Calculated properties

crystal  case  theory  remark  net Ir growth per cycle at 200 °C [atoms/nm²]  net Ir growth per cycle at 300 °C [atoms/nm²]
thermal ALD of iridium films on Ir(111) from IrH(CO)4, with N2H4 as the second reactant  doses: 10 Pa for 2 s then 100 Pa for 10 s, with 5 s purges  a mean-field microkinetic model on r2SCAN+rVV10//rev-vdW-DF2 (worse than guessing on published processes)  this model missed its lab check; the model has no sink for the precursor's carbon, so any that stays limits growth; unlimited, CVD-like growth from an endless supply of gas, with solid C favoured  310  34000